Computed values

Calculations on 2H-MoS2 (P63/mmc) doped on the S site to N/(N + S) = 6.25% (2.3×10²¹ cm⁻³) (bulk layered crystal, periodic array of neutral dopants, at the undoped r2SCAN+rVV10 lattice, site symmetry 3m) with r2SCAN+rVV10 (remark: not checked against measurements) yield a ⟨dNN⟩ around N of 1.997 Å, a N offset from the regular lattice position of 0.55 Å and a ⟨dNN⟩ of the replaced atom in the pure host of 2.405 Å.
Calculations on crystalline GaAs (F-43m) containing 6.25 N_As impurities per hundred As sites (1.4×10²¹ cm⁻³) (regular array of uncharged dopant atoms, r2SCAN-optimized cell of the undoped host, site point group -43m) with r²SCAN (remark: not checked against measurements) yield a ⟨dNN⟩ around N of 2.084 Å, a N offset from the regular lattice position of 0.00 Å and a ⟨dNN⟩ of the replaced atom in the pure host of 2.454 Å.
Calculations on 4H-SiC (P63mc) with N on 2.08% of the Si sites (1.0×10²¹ cm⁻³) (periodic array of neutral dopants, site beside 4 C (hexagonal), at the undoped r2SCAN lattice, site symmetry 3m) with r²SCAN (remark: not checked against measurements; another form is close in energy, and other methods may prefer it) yield a ⟨dNN⟩ around N of 1.803 Å, a length of the shortest bond to nitrogen of 1.598 Å, a longest bond distance from N to its first coordination shell of 2.419 Å, a N offset from the regular lattice position of 0.34 Å, a total magnetic moment per dopant of 1 μ_B and a ⟨dNN⟩ of the replaced atom in the pure host of 1.888 Å.
Calculations on bulk Si (Fd-3m) containing N_Si defects at a site fraction of 1.56% (7.7×10²⁰ cm⁻³) (regular array of uncharged dopant atoms, r2SCAN-optimized cell of the undoped host, site point group 3m) with r²SCAN (remark: not checked against measurements; another form is close in energy, and other methods may prefer it) yield a ⟨dNN⟩ around N of 2.173 Å, a length of the shortest bond to nitrogen of 1.853 Å, a longest bond distance from N to its first coordination shell of 3.132 Å, a N offset from the regular lattice position of 0.57 Å, a total magnetic moment per dopant of 1 μ_B and a ⟨dNN⟩ of the replaced atom in the pure host of 2.357 Å.
With r²SCAN, we obtain for N-substituted Si3Ge (P-4m2, 6.25% of Ge atoms replaced, dopant density 7.5×10²⁰ cm⁻³) (ordered alloy, periodic array of neutral dopants, at the undoped r2SCAN lattice, site symmetry m) (remark: not checked against measurements; another form is close in energy, and other methods may prefer it) a ⟨dNN⟩ around N of 2.173 Å, a length of the shortest bond to nitrogen of 1.847 Å, a longest bond distance from N to its first coordination shell of 3.149 Å, a N offset from the regular lattice position of 0.60 Å, a total magnetic moment per dopant of 1 μ_B and a ⟨dNN⟩ of the replaced atom in the pure host of 2.396 Å.
Calculations on 3C-SiC (F-43m) with N on 3.7% of the C sites (1.8×10²¹ cm⁻³) (periodic array of neutral dopants, at the undoped r2SCAN lattice, site symmetry -43m) with r²SCAN (remark: not checked against measurements) yield a ⟨dNN⟩ around N of 1.916 Å, a N offset from the regular lattice position of 0.00 Å and a ⟨dNN⟩ of the replaced atom in the pure host of 1.887 Å.